First-principles data

the reaction N2H4* → NH2NH* + H* on Ru(0001) precovered with 1.3 hfac per nm², 1.59 nm² cell, hfac: hexafluoroacetylacetonate | r²SCAN+rVV10//rev-vdW-DF2 (remark: the same calculation in rev-vdW-DF2 missed its lab check on clean surfaces' barriers; any barrier to entering the layer is left out) | transition-state energy referenced to the vapor-phase reactant: -1.38 eV
Ir(acac)(CO)$_{2}$* → Ir(acac)(CO)* + CO* on Ir(211)/CH$_{3}$ (6.6 CH$_{3}$ per nm²), 1.82 nm² cell, acac: acetylacetonate | RPBE//rev-vdW-DF2 | transition-state energy referenced to the vapor-phase reactant: 2.54 eV | change in transition-state energy from the clean surface, with both energies relative to the gas: 4.53 eV
(CH$_{3}$)$_{3}$CNH$_{2}$* → (CH$_{3}$)$_{3}$CNH* + H* on Mo(110) precovered with 1.8 CH$_{2}$CHCHCH$_{2}$/nm², in-plane cell area 1.12 nm² | rev-vdW-DF2 (remark: this method missed its lab check on clean surfaces' barriers; the layer has a lower arrangement that the search missed; any barrier to entering the layer is left out) | transition-state energy referenced to the vapor-phase reactant: -0.49 eV
reaction Rh(acac)(cod)* → Rh(cyclo[CH2CH2CHCHCH2CHCHCH])(acac)* + H* on Rh(211) precovered with 7.9 NH per nm², 1.78 nm² cell, acac: acetylacetonate, cod: 1,5-cyclooctadiene | RPBE//rev-vdW-DF2 (remark: the surface itself rearranges; any barrier to entering the layer is left out) | transition-state energy referenced to the vapor-phase reactant: 2.15 eV
dissociation of adsorbed SiH$_{3}$CH$_{3}$ into adsorbed CH$_{3}$ and SiH$_{3}$ on Si-terminated TaSi$_{2}$(10-12) with 15.7 preadsorbed F atoms per nm², in-plane cell area 1.53 nm² | optB88-vdW//rev-vdW-DF2 (remark: the same calculation in rev-vdW-DF2 missed its lab check on clean surfaces' barriers; the layer has a lower arrangement that the search missed; the barrier may be too high, as the path starts above the reactants' lowest state; the surface itself rearranges; counts from the reactant's rearranged layer; the top may be too high, as its layer is in a higher form than the reactant's; the search may have missed a lower arrangement of the layer; may include a further rebuilding of the surface) | transition-state energy referenced to the vapor-phase reactant: 1.25 eV
the reaction SiHCl3* → SiCl3* + H* on Co/Si-terminated CoSi(100) precovered with 1.3 iPr-amd per nm², 1.56 nm² cell, iPr-amd: N,N'-diisopropylacetamidinate | RPBE//rev-vdW-DF2 (remark: any barrier to entering the layer is left out) | transition-state energy referenced to the vapor-phase reactant: 1.60 eV